Task: estimate the transition-state theory on PBEsol with r²SCAN+rVV10's prefactor result for a single Ni adatom at an A step (with a square microfacet) of Re(0001) (remark: the same calculation in r2SCAN+rVV10 missed its lab check on barriers).
Answer: hopping rate per path for step descent at 25 °C 11 s⁻¹, hopping rate per path for step descent at 100 °C 2300 s⁻¹, hopping rate per path for step descent at 250 °C 1e+06 s⁻¹ and hopping rate per path for step descent at 400 °C 2.9e+07 s⁻¹

Task: estimate the transition-state theory on r²SCAN+rVV10 result for a single Ir adatom at a B step (with a triangular microfacet) of Au(111) (remark: this method missed its lab check on barriers; the adatom is metastable, as it's lower once it enters or rearranges the surface; functionals disagree on its spin).
Answer: hopping rate per path for step descent at 25 °C 940 s⁻¹, hopping rate per path for step descent at 100 °C 70000 s⁻¹, hopping rate per path for step descent at 250 °C 9.6e+06 s⁻¹ and hopping rate per path for step descent at 400 °C 1.5e+08 s⁻¹

Task: estimate the transition-state theory on RPBE result for a single Ir adatom at an A step (with a square microfacet) of fcc Co(111) (remark: the same calculation in r2SCAN+rVV10 missed its lab check on barriers).
Answer: hopping rate per path for step descent at 25 °C 4.6e-05 s⁻¹, hopping rate per path for step descent at 100 °C 0.10 s⁻¹, hopping rate per path for step descent at 250 °C 670 s⁻¹ and hopping rate per path for step descent at 400 °C 87000 s⁻¹

Task: estimate the transition-state theory on r²SCAN+rVV10 result for a single Zr adatom at an A step (with a square microfacet) of Ag(111) (remark: this method missed its lab check on barriers; the adatom is metastable, as it's lower once it enters or rearranges the surface; functionals disagree on its spin).
Answer: hopping rate per path for step descent at 25 °C 0.45 s⁻¹, hopping rate per path for step descent at 100 °C 150 s⁻¹, hopping rate per path for step descent at 250 °C 120000 s⁻¹ and hopping rate per path for step descent at 400 °C 4.7e+06 s⁻¹

Task: estimate the transition-state theory on PBEsol result for a single Cr adatom at an A step (with a square microfacet) of Pt(111) (remark: the same calculation in r2SCAN+rVV10 missed its lab check on barriers).
Answer: hopping rate per path for step descent at 25 °C 40000 s⁻¹, hopping rate per path for step descent at 100 °C 1.5e+06 s⁻¹, hopping rate per path for step descent at 250 °C 9.2e+07 s⁻¹ and hopping rate per path for step descent at 400 °C 9.1e+08 s⁻¹

Task: estimate the transition-state theory on PBEsol with r²SCAN+rVV10's prefactor result for an isolated Al adatom at an Bi-alloyed A-type step edge on Al(111) (Bi in alternate edge sites) (remark: the same calculation in r2SCAN+rVV10 missed its lab check on barriers; the adatom is metastable, as it's lower once it enters or rearranges the surface; the added element's arrangement is assumed).
Answer: hopping rate per path for step descent at 25 °C 2100 s⁻¹, hopping rate per path for step descent at 100 °C 190000 s⁻¹, hopping rate per path for step descent at 250 °C 3.1e+07 s⁻¹ and hopping rate per path for step descent at 400 °C 5.3e+08 s⁻¹

Task: estimate the transition-state theory on r²SCAN+rVV10 with PBEsol's prefactor result for a single In adatom at an A step (with a square microfacet) of Rh(111) (remark: this method missed its lab check on barriers; the slab's magnetism may be an artefact).
Answer: hopping rate per path for step descent at 25 °C 8e+06 s⁻¹, hopping rate per path for step descent at 100 °C 8.6e+07 s⁻¹, hopping rate per path for step descent at 250 °C 1.3e+09 s⁻¹ and hopping rate per path for step descent at 400 °C 5.8e+09 s⁻¹